Calculated properties

With DFT (PBE), we obtain for a (101̄0) slab of C14 Be₂V [#194] (7.5 Å film) an electronic density of states near the Fermi level (within about 0.2 eV) of 0.641 states/eV per atom.
Calculations on a (110) slab of tetragonal Li₂CaSi [#123] (10.0 Å film) with PBEsol+D3(BJ) (remark: doubtful) yield an electronic density of states near the Fermi level (within about 0.2 eV) of 0.844 states/eV per atom.
With r²SCAN+rVV10, we obtain for a (010) slab of monoclinic Ta₂VC₃ [#15] (13.9 Å film) an electronic density of states near the Fermi level (within about 0.2 eV) of 0.378 states/eV per atom.
Calculations on rhombohedral CaSiTe₃ [#160] with optB88-vdW yield an electronic density of states near the Fermi level (within about 0.2 eV) of 0.758 states/eV per atom.
Calculations on a (112̄0) slab of trigonal TiNbC [#156] (4.6 Å film) with DFT (PBE) yield an electronic density of states near the Fermi level (within about 0.2 eV) of 0.694 states/eV per atom.
Calculations on orthorhombic ordered Zr₀.₅Ti₀.₅Si₂ [#22] with DFT (PBE) yield an electronic density of states near the Fermi level (within about 0.2 eV) of 0.350 states/eV per atom.
Calculations on a 2D sheet of trigonal chromium antimony trisulfide [#156] (1 layer) with DFT-LDA yield an electronic density of states near the Fermi level (within about 0.2 eV) of 0.480 states/eV per atom, a spin polarisation near the Fermi level of 87.28 % and a highest spin magnetic moment among all atomic sites of 2.869 μ_B.
Calculations on a (110) slab of orthorhombic PtCuO₂ [#53] (6.6 Å film) with DFT (r2SCAN) yield an electronic density of states near the Fermi level (within about 0.2 eV) of 0.692 states/eV per atom.
Calculations on the (010) surface of TiGeSi [Fdd2] (4.3 Å film) with DFT (PBEsol) yield an electronic density of states near the Fermi level (within about 0.2 eV) of 0.754 states/eV per atom.
Calculations on the (11-20) surface of NbVN2 [P3m1] (4.7 Å film) with WC yield an electronic density of states near the Fermi level (within about 0.2 eV) of 0.490 states/eV per atom.
With rev-vdW-DF2, we obtain for a (112̄0) slab of trigonal TaNbC [#156] (6.2 Å film) an electronic density of states near the Fermi level (within about 0.2 eV) of 0.931 states/eV per atom.
With WC, we obtain for the (11-20) surface of HfZr [P-6m2] (4.8 Å film) an electronic density of states near the Fermi level (within about 0.2 eV) of 1.254 states/eV per atom.
Calculations on hcp osmium with DFT (r2SCAN) yield an electronic density of states near the Fermi level (within about 0.2 eV) of 0.561 states/eV per atom and a mean carrier speed at the Fermi energy of 8.326 10⁵ m/s.
With DFT-LDA, we obtain for a (110) slab of L10 NiFe [#123] (5.3 Å film) an electronic density of states near the Fermi level (within about 0.2 eV) of 1.118 states/eV per atom and a highest spin magnetic moment among all atomic sites of 2.892 μ_B.
Calculations on a 2D sheet of rhombohedral TaSTe [#160] (3 layers) with DFT (r2SCAN) yield an electronic density of states near the Fermi level (within about 0.2 eV) of 0.935 states/eV per atom.
With WC, we obtain for a (100) slab of orthorhombic FeCoB₂ [#31] (4.5 Å film) an electronic density of states near the Fermi level (within about 0.2 eV) of 0.652 states/eV per atom, a spin polarisation near the Fermi level of -30.80 % and a highest spin magnetic moment among all atomic sites of 2.070 μ_B.